DFT results

r2SCAN+rVV10 predicts that Rb₄Zn₃F₁₀ (I4/mmm, no. 139) has a density of 4.83 g/cm³, an energy above competing phases of 0 meV/atom and a cohesive energy of 3.89 eV/atom.
DFT-PBEsol gives ordered TiGe₀.₅Si₁.₅ (Pmmn, no. 59) a formation energy of -0.62 eV per atom.
the study of doping limits (r2SCAN+rVV10, against HSE06's band edges) predicts that Ba₂H₂S (P-3m1, no. 164) has a n-type doping limit below the conduction-band bottom of 0.01 eV and a p-type doping limit above the valence-band top of 2.35 eV.
DFT (r2SCAN) gives the (01-11) surface of hexagonal Gd₂O₃ an adsorption energy of whole H2 in r2SCAN of -0.09 eV.